DFT results

GGA-PBEsol run on (112̄0) MgYAu₄Zn₂ surface in R3̄m, 6.7 Å film (remark: doubtful) finished: density of states N(E) averaged over approximately EF ± 0.2 eV = 0.465 states/eV per atom